Q: What does r2SCAN give for Te on O's site in monoclinic HfO2 (space group P21/c) (charge +2, on the O site with 3 Hf at 2.04 to 2.14 Å)?
A: The O Bader charge averaged over 2 atoms located 3.4 Å from the center of the defect is -1.31 e, the q_Bader(O) for one atom 3.5 Å from the defect center is -1.30 e, the q_Bader(O) for one atom 3.7 Å from the defect center is -1.35 e and the O Bader charge averaged over 2 atoms located 4.3 Å from the center of the defect is -1.32 e.